Simulation summary

[r²SCAN ΔSCF] gallium arsenide, Cu(Ga)-N(As), charge -2, atom: Cu with 1 N at 2.10 Å and 3 As at 2.46 to 2.47 Å, part of the defect (remark: such values missed their lab check, which had only other elements; one k-point can split like atoms by about 0.3 eV): Cu 2p BE shift referenced to the copper-on-gallium defect with charge -2 = -0.27 eV, Cu 2p BE shift due to initial-state effects, relative to the Cu-on-Ga defect at q = -2 = -0.47 eV, final-state relaxation contribution to the Cu 2p BE shift (reference: Cu on the Ga sublattice at charge -2) = 0.20 eV